Calculated properties

r2SCAN predicts that the (103) facet of tetragonal CoCu$_2$Sr$_2$O$_2$S$_2$ (I4/mmm) (outermost layer CoO, subsurface Sr and, on the other side, outermost layer Sr, subsurface Cu) has a mean specific surface energy of 0.78 J/m^2, an offset of occupied surface levels above the VB edge of 0.32 eV and a directionally averaged mean tensile surface stress f of 1.4 N/m.